crystal  space group  system  method  remark  result
Hg4Te3Se  P-43m  +0.8% uniaxial strain along [110]  LDA  -  energy difference ΔE with respect to the unstrained lattice 0.209 meV atom⁻¹; uniaxial stress (+ tensile, − compressive) 0.300 GPa
monoclinic Ta5W3  P2/m  applied [001]–[010] shear of +4.5%  PET-MAD-S 1.6 (machine-learned potential)  -  energy difference ΔE with respect to the unstrained lattice 5.268 meV atom⁻¹; shear stress component 2.263 GPa
Hf3ZrC4  R-3m  -2.25% uniaxial strain along [0001], other dimensions held  PET-OMat-S (machine-learned potential)  -  energy difference ΔE with respect to the unstrained lattice 8.631 meV atom⁻¹; uniaxial stress (+ tensile, − compressive) -9.927 GPa
lithium formate monohydrate (LiCH3O3)  -  -1% isotropic strain within the (001) plane  MACE-MPA-0+D3(BJ) (machine-learned potential)  -  energy difference ΔE with respect to the unstrained lattice 0.176 meV atom⁻¹; average in-plane stress (tensile positive) -0.285 GPa
3C-SiC  F-43m  +1.5% uniaxial strain along [110]  Vashishta (force field)  -  energy difference ΔE with respect to the unstrained lattice 2.360 meV atom⁻¹; uniaxial stress (+ tensile, − compressive) 4.834 GPa
GaSc3O6  R3  +1% biaxial strain in the (0001) plane  PET-OMat-S (machine-learned potential)  -  energy difference ΔE with respect to the unstrained lattice 2.369 meV atom⁻¹; average in-plane stress (tensile positive) 3.314 GPa
Ca3In2As4  Pnnm  -3% biaxial strain in the (010) plane  PBEsol  doubtful  energy difference ΔE with respect to the unstrained lattice 16.27 meV atom⁻¹
monoclinic SnCu4SiO8  P2/m  +1.5% isotropic strain within the (001) plane  PET-OMat-S (machine-learned potential)  -  energy difference ΔE with respect to the unstrained lattice 3.579 meV atom⁻¹; average in-plane stress (tensile positive) 3.467 GPa